First-principles data

Compound, Theory, Result
junction between Ge1−xSnx (x = 0.125) and Si grown on Ge(001), HSE06 + SOC, electron barrier from the first layer into the second -0.691 eV; hole barrier from the first layer into the second 0.777 eV; computed second layer's gap 0.469 eV
junction between InxAl1−xN (x = 0.25) and In0.3125Al0.4375Ga0.25N grown on ZnO(0001), HSE06 + SOC, electron barrier from the first layer into the second -0.442 eV; computed first layer's gap 3.56 eV; computed second layer's gap 2.77 eV
junction between AlP1−xSbx (x = 0.25) and InxGa1−xP (x = 0.3125) grown on In0.3125Ga0.6875P(001), HSE06 + SOC, electron barrier from the first layer into the second 0.474 eV; hole barrier from the first layer into the second 0.223 eV; computed first layer's gap 1.44 eV; computed second layer's gap 2.14 eV
AlAs0.0625P0.9375/In0.25Ga0.75P on GaAs(110), HSE06 + SOC, electron barrier from the first layer into the second 0.334 eV; hole barrier from the first layer into the second -0.453 eV; computed first layer's gap 2.02 eV; computed second layer's gap 1.90 eV